Computed values

Ba2LaTaO6 (P21/c), (001) surface plane, outermost layer 2 O, subsurface LaTa, from the bulk band edges by HSE06 => ionization energy 5.90 eV
TlMo6O17 (P-3m1) by r2SCAN => calculated band gap 0.00 eV; vs observed: band gap 0 eV (metallic, no gap)
MgZn2Te3 (Cc), magnesium on the zinc site, 4a site, fractional coordinates 0.0, 0.25, 0.5, growth limit where the defect forms most readily by r²SCAN+rVV10 with HSE06 band edges => formation energy with Fermi level at valence band top (charge 0) 0.05 eV
Zn(NH3)CO3 (Pna21), lithium atom occupying a zinc lattice site by r²SCAN+rVV10 with HSE06 band edges (remark: further charges may be stable) => unpaired electrons (charge 0) 1, unpaired electrons (charge -1) 0.00
Cu2Te2O5Cl2 (P-4), (100) surface plane, outermost layer a half-occupied layer of O, subsurface Cl, from the bulk band edges by r2SCAN => electron affinity 5.74 eV
BaRh2Ge4S6 (Pbca), Ge vacancy, site 8c at 0.08 0.62 0.92, in the growth that favours it most by r²SCAN with HSE06 band edges (remark: further charges may be stable) => formation energy with Fermi level at valence band top (charge +2) 1.60 eV, formation energy with Fermi level at valence band top (charge +1) 1.54 eV, formation energy with Fermi level at valence band top (charge 0) 1.46 eV, formation energy with Fermi level at valence band top (charge -1) 3.12 eV, formation energy with Fermi level at valence band top (charge -2) 4.19 eV
greenockite (cadmium sulphide), native cadmium interstitial, optimal growth conditions for forming the defect by r²SCAN+rVV10 with HSE06 band edges (remark: further charges may be stable) => formation energy with Fermi level in mid gap 0.75 eV
AgInTeSe (I212121), (110) surface plane, outermost layer AgInTe2, subsurface AgInSe2, from the bulk band edges by r²SCAN+rVV10 => ionization energy 5.38 eV
ordered Ga0.125Al0.875N (Cm), (021) surface plane, outermost layer Al4N4, subsurface GaAl3N4, from the bulk band edges by r2SCAN => ionization energy 6.14 eV
NbS4 (C2/c), (010) surface, ending in S over 2 S by r²SCAN+rVV10 => surface energy 0.16 J/m2
CdSiAsP (Cc), phosphorus vacancy by r²SCAN with HSE06 band edges (remark: further charges may be stable) => zero phonon line (electron capture at charge 0) 1.18 eV, relaxation energy (electron capture at charge 0) 0.33 eV, emission peak if radiative (electron capture at charge 0) 0.86 eV, emission width at 300 K (electron capture at charge 0) 0.32 eV
rhombohedral molybdenum disulphide, fluorine atom occupying a sulfur lattice site, Wyckoff position 3a (0, 0, 0.42) by r²SCAN+rVV10 with HSE06 band edges => transition level above valence band (+1/0) 0.69 eV, transition level below conduction band (+1/0) 0.73 eV, transition level above valence band (0/-1) 1.34 eV, transition level below conduction band (0/-1) 0.08 eV
monoclinic ZrO2 (P21/c), Nb on Zr's site next to Sr on Zr's site by HSE06 => binding energy (positive if they attract) (Fermi level at mid-gap) 0.58 eV, binding energy (positive if they attract) (Fermi level at the conduction band's bottom) -0.25 eV
BiSeBr (bismuth selenobromide) (Pnma), (001) surface plane, outermost layer Br, subsurface Bi, from the bulk band edges by HSE06 => electron affinity 4.76 eV
UO2(IO3)2 (P21/c), (011) surface, ending in I over O by r2SCAN => filled surface states above valence top 0.45 eV, empty surface states below conduction bottom 0.12 eV, tensile surface stress averaged over directions -0.2 N/m
LiMg2RuH7 (P63/mmc), Tb on Li's site, in equilibrium with the phases into which the crystal would decompose by r²SCAN with HSE06 band edges (remark: further charges may be stable) => formation energy with Fermi level at valence band top (charge +2) -5.26 eV, formation energy with Fermi level at valence band top (charge +1) -1.59 eV